Simulation summary

MoRuRhPt (Pmmm) by HSE06 => volume 14 Å³ per atom
open-framework Si (Si24) (Cmcm), +1% biaxial strain in the (010) plane, other dimensions held by EDIP (force field) => softest optical mode frequency at q = 0 (negative if unstable) 28.58 cm⁻¹